Si$_3$N$_4$ (amorphous), one Kr atom, at one cell's bottleneck, in a ring of 5 Si and 5 N atoms, centred 1.04 Å from the nearest atom of the undisturbed glass, closest contact Kr to Si 2.20 Å by r²SCAN+rVV10 (remark: a learned potential made the glass; bonds of the glass change) → hop length 6.2 Å, maximum net displacement of a glass atom in the jump over the barrier 0.4 Å, energy barrier for that single jump from its higher-energy side at coarser settings 4.00 eV, ΔE‡ for that one hop from the deeper to the shallower site (coarser settings) 4.42 eV
densified vitreous SiO$_2$, one NO molecule, at one cell's bottleneck, in a ring of 8 Si and 8 O atoms, centred 1.68 Å from the nearest atom of the undisturbed glass, closest contact N to O 2.36 Å by r²SCAN+rVV10 (remark: the glass is a bond-switching model; the search can miss sites where the gas takes an electron or reacts; a lower path may be missing) → hop length 6.2 Å, maximum net displacement of a glass atom in the jump over the barrier 1.0 Å, energy barrier for that single jump from its higher-energy side at coarser settings 0.55 eV, ΔE‡ for that one hop from the deeper to the shallower site (coarser settings) 1.54 eV
organosilicate glass (SiCOH) with two methyl groups to three Si (modelled as Si27C18O45H54), one H2O molecule, at one cell's bottleneck, in a ring of 7 Si and 7 O atoms, centred 2.22 Å from the nearest atom of the undisturbed glass, closest contact H to H 1.95 Å by r²SCAN+rVV10 (remark: the glass is a bond-switching model; a lower path may be missing) → hop length 1.9 Å, maximum net displacement of a glass atom in the jump over the barrier 1.3 Å, energy barrier for that single jump from its higher-energy side at coarser settings 0.04 eV, ΔE‡ for that one hop from the deeper to the shallower site (coarser settings) 0.25 eV
borophosphosilicate glass (BPSG) with 3 B and 2 P atoms per 14 Si atoms (Si$_{28}$B$_6$P$_4$O$_{75}$ cell), one H2 molecule, at one cell's bottleneck, in a ring of 5 Si, 3 B, 2 P and 10 O atoms, centred 1.93 Å from the nearest atom of the undisturbed glass, closest contact H to O 2.23 Å by r²SCAN+rVV10 (remark: the glass is a bond-switching model) → hop length 3.2 Å, maximum net displacement of a glass atom in the jump over the barrier 0.4 Å, energy barrier for that single jump from its higher-energy side at coarser settings 0.01 eV, ΔE‡ for that one hop from the deeper to the shallower site (coarser settings) 0.51 eV
amorphous Si4O5N2, one HF molecule, at one cell's bottleneck, in a ring of 6 Si, 1 N and 5 O atoms, centred 2.11 Å from the nearest atom of the undisturbed glass, closest contact H to O 1.55 Å by r²SCAN+rVV10 (remark: a learned potential made the glass; for the intact gas, which may also react with the glass) → hop length 4.0 Å, maximum net displacement of a glass atom in the jump over the barrier 0.1 Å, energy barrier for that single jump from its higher-energy side at coarser settings 0.82 eV, ΔE‡ for that one hop from the deeper to the shallower site (coarser settings) 0.86 eV
amorphous SiBCN with 8% H (modelled as Si28B24N54C8H10), one CH4 molecule, at one cell's bottleneck, in a ring of 8 Si, 3 B and 11 N atoms, centred 1.61 Å from the nearest atom of the undisturbed glass, closest contact H to H 1.89 Å by r²SCAN+rVV10 (remark: the glass is a bond-switching model; for the intact gas, which may also react with the glass) → hop length 5.1 Å, maximum net displacement of a glass atom in the jump over the barrier 0.5 Å, energy barrier for that single jump from its higher-energy side at coarser settings 1.67 eV, ΔE‡ for that one hop from the deeper to the shallower site (coarser settings) 2.35 eV
methyl-terminated OSG (SiCOH) with Me/Si = 1.0 (Si$_{22}$C$_{22}$O$_{33}$H$_{66}$ cell), one H2O molecule, at one cell's bottleneck, centred 1.41 Å from the nearest atom of the undisturbed glass, closest contact H to O 2.10 Å by r²SCAN+rVV10 (remark: the glass is a bond-switching model) → hop length 4.3 Å, maximum net displacement of a glass atom in the jump over the barrier 1.8 Å, energy barrier for that single jump from its higher-energy side at coarser settings 0.03 eV, ΔE‡ for that one hop from the deeper to the shallower site (coarser settings) 0.42 eV
ZrO$_2$ (amorphous), one N2 molecule, at one cell's bottleneck, in a ring of 4 Zr and 4 O atoms, centred 1.52 Å from the nearest atom of the undisturbed glass, closest contact N to O 2.05 Å by r²SCAN+rVV10 (remark: a learned potential made the glass; for the intact gas, which may also react with the glass; a lower path may be missing) → hop length 5.2 Å, maximum net displacement of a glass atom in the jump over the barrier 0.9 Å, energy barrier for that single jump from its higher-energy side at coarser settings 1.80 eV, ΔE‡ for that one hop from the deeper to the shallower site (coarser settings) 3.30 eV
phosphosilicate glass with one P to eight Si (modelled as Si32P4O74), one HF molecule, at one cell's bottleneck, centred 2.12 Å from the nearest atom of the undisturbed glass, closest contact H to O 1.96 Å by r²SCAN+rVV10 (remark: the glass is a bond-switching model; a lower path may be missing) → hop length 1.2 Å, maximum net displacement of a glass atom in the jump over the barrier 0.4 Å, energy barrier for that single jump from its higher-energy side at coarser settings 0.04 eV, ΔE‡ for that one hop from the deeper to the shallower site (coarser settings) 0.61 eV
OSG (SiCOH) with one methyl group per three Si atoms (modeled as Si$_{30}$C$_{10}$O$_{55}$H$_{30}$), one HF molecule, at one cell's bottleneck, centred 1.83 Å from the nearest atom of the undisturbed glass, closest contact F to H 2.10 Å by r²SCAN+rVV10 (remark: the glass is a bond-switching model; the gas only turns or shifts at the saddle; a lower path may be missing) → hop length 0.7 Å, maximum net displacement of a glass atom in the jump over the barrier 0.3 Å, energy barrier for that single jump from its higher-energy side at coarser settings 0.06 eV, ΔE‡ for that one hop from the deeper to the shallower site (coarser settings) 0.06 eV
HfAl$_2$O$_5$ (amorphous), one He atom, at one cell's bottleneck, in a ring of 2 Al, 3 Hf and 5 O atoms, centred 1.63 Å from the nearest atom of the undisturbed glass, closest contact He to O 1.99 Å by r²SCAN+rVV10 (remark: a learned potential made the glass) → hop length 3.0 Å, maximum net displacement of a glass atom in the jump over the barrier 0.2 Å, energy barrier for that single jump from its higher-energy side at coarser settings 0.62 eV, ΔE‡ for that one hop from the deeper to the shallower site (coarser settings) 0.69 eV
hydrogenated amorphous silicon carbon nitride (SiCN:H) with 39 at.% H (model composition Si$_{36}$N$_{22}$C$_{28}$H$_{54}$), one Ar atom, at one cell's bottleneck, centred 2.05 Å from the nearest atom of the undisturbed glass, closest contact Ar to H 2.21 Å by r²SCAN+rVV10 (remark: the glass is a bond-switching model) → hop length 5.4 Å, maximum net displacement of a glass atom in the jump over the barrier 0.7 Å, energy barrier for that single jump from its higher-energy side at coarser settings 0.67 eV, ΔE‡ for that one hop from the deeper to the shallower site (coarser settings) 0.75 eV
amorphous SiOCN with 11% H (modelled as Si40O40N18C10H14), one HCl molecule, at one cell's bottleneck, centred 1.96 Å from the nearest atom of the undisturbed glass, closest contact H to O 2.07 Å by r²SCAN+rVV10 (remark: the glass is a bond-switching model; for the intact gas, which may also react with the glass) → hop length 0.8 Å, maximum net displacement of a glass atom in the jump over the barrier 0.4 Å, energy barrier for that single jump from its higher-energy side at coarser settings 0.06 eV, ΔE‡ for that one hop from the deeper to the shallower site (coarser settings) 0.08 eV
a-C:H with 36 at.% H (modeled as C$_{96}$H$_{54}$), one Xe atom, at one cell's bottleneck, in a ring of 21 C atoms, centred 1.62 Å from the nearest atom of the undisturbed glass, closest contact Xe to H 2.14 Å by r²SCAN+rVV10 (remark: the glass is a bond-switching model) → hop length 3.6 Å, maximum net displacement of a glass atom in the jump over the barrier 1.0 Å, energy barrier for that single jump from its higher-energy side at coarser settings 1.23 eV, ΔE‡ for that one hop from the deeper to the shallower site (coarser settings) 3.05 eV
hydrogenated amorphous silicon carbide (SiC:H) with 42% H (modelled as Si40C44H60), one HCl molecule, at one cell's bottleneck, in a ring of 10 Si and 10 C atoms, centred 1.63 Å from the nearest atom of the undisturbed glass, closest contact H to H 1.46 Å by r²SCAN+rVV10 (remark: the glass is a bond-switching model; for the intact gas, which may also react with the glass) → hop length 6.4 Å, maximum net displacement of a glass atom in the jump over the barrier 1.1 Å, energy barrier for that single jump from its higher-energy side at coarser settings 1.46 eV, ΔE‡ for that one hop from the deeper to the shallower site (coarser settings) 2.69 eV
7 at.% F-doped silica glass (SiOF) modeled as Si$_{36}$F$_8$O$_{68}$, one Ne atom, at one cell's bottleneck, in a ring of 11 Si and 11 O atoms, centred 2.17 Å from the nearest atom of the undisturbed glass, closest contact Ne to O 2.53 Å by r²SCAN+rVV10 (remark: the glass is a bond-switching model) → hop length 6.2 Å, maximum net displacement of a glass atom in the jump over the barrier 0.2 Å, energy barrier for that single jump from its higher-energy side at coarser settings 0.25 eV, ΔE‡ for that one hop from the deeper to the shallower site (coarser settings) 0.31 eV